Calculated properties

Task: estimate the DFT (r2SCAN) result for Ag7O8(NO3) (space group Fmm2, No. 42).
Answer: heat of formation -0.18 eV per atom

Task: estimate the DFT (PBE) result for TaMnFe4Ge2 (space group R-3m).
Answer: heat of formation -0.17 eV per atom

Q: What does DFT (r2SCAN) give for Ag2ZnSiO4 (space group Pc, No. 7)?
A: The heat of formation is -1.60 eV per atom.

Task: estimate the r²SCAN+U result for GaCrCl3 (space group Cc, No. 9).
Answer: heat of formation -1.07 eV per atom

Q: What does r²SCAN+U give for Ca3Fe9O16 (space group Cm, No. 8)?
A: The heat of formation is -1.98 eV per atom.

Q: What does DFT (r2SCAN) give for ScMnNi4 (space group F-43m, No. 216)?
A: The heat of formation is -0.38 eV per atom.

Q: What does DFT (PBE) give for tetragonal CsPb2Br5?
A: The heat of formation is -1.18 eV per atom.

Q: What does r²SCAN+D3 give for MgGa2Se4 (space group Pc, No. 7)?
A: The heat of formation is -0.93 eV per atom.

As measured, CrF2 (P21/c) has a formation enthalpy of -778 kJ/mol (298 K).
Task: estimate the r²SCAN+U+rVV10 result for CrF2 (space group Pna2_1, No. 33).
Answer: heat of formation -2.67 eV per atom

Task: estimate the DFT (r2SCAN) result for CuMn(BO3)2 (space group P-1, No. 2).
Answer: heat of formation -2.00 eV per atom

Task: estimate the DFT (PBE) result for TiRhAs (space group Pnma).
Answer: heat of formation -0.88 eV per atom

Q: What does DFT (r2SCAN) give for Lu2TaO4(AsO4) (space group I-4m2, No. 119)?
A: The heat of formation is -2.96 eV per atom.